Calculated properties

- cubic vacancy-ordered double perovskite SnRb₂I₆: PET-OMat-S (machine-learned potential) formation energy per atom -1.00 eV/atom
- α-quartz GeO₂: HSE calculated electronic band gap 5.09 eV [measured: band gap = 6.6 eV (hexagonal, quartz type)]
- Cu₂AgCo in P4/mmm, (110) face, d_slab = 5.7 Å: GGA-PBE average nearest-neighbor distance 2.528 Å, film thickness t from the outermost nuclear positions 4.251 Å, smallest interatomic separation 2.433 Å
- ScLiTe₄ in P2₁/c, (001) face, d_slab = 3.5 Å: GGA-PBEsol ionisation energy 4.74 eV
- face-centered cubic Zr, (001) face, d_slab = 8.9 Å: r²SCAN average nearest-neighbor distance 3.088 Å, film thickness t from the outermost nuclear positions 6.606 Å, smallest interatomic separation 3.088 Å
- Sn₃NbS₈, 2D sheet: GGA-PBE (remark: doubtful: the cell and its end members may not have kept one structure) E_mix (reference: SnS₂ and NbS₂ sheets of the same type) 53.67 meV atom⁻¹
- orthorhombic SiSe2 in Ibam, neutral Se-on-Si antisite, 36-atom cell: PBE+D3(BJ) calculated max. energy gap near E_F 1.339 eV, calculated ε(lowest unoccupied) − ε(highest occupied) 1.339 eV [measured: undoped SiSe2 (phase not stated): band gap = 2.4 eV]
- B2 AlNi, (110) face, d_slab = 8.1 Å: GGA-PBEsol density of electronic states g(E) within roughly 0.2 eV on either side of the Fermi level 0.492 states/eV per atom
- SiO2, (0001) film, about 7 Å thick: GGA-PBE electron affinity 4.87 eV
- ordered Sr₀.₅Ca₀.₅Br₂ in R-3m: MACE-MPA-0 (machine-learned potential) bulk modulus B 30 GPa
- GaYSc₂N₄ in Pmmm: SCAN (remark: doubtful) electron effective mass m* 0.28 m_e
- Al₃MgB₈ in P6/mmm, magnesium-site indium, on 1 of 4 sublattice sites: optB86b-vdW (remark: doubtful: the k-mesh, or the interpolation on it, may be too coarse) density of electronic states g(E) within roughly 0.4 eV on either side of the Fermi level 0.119 states/eV per atom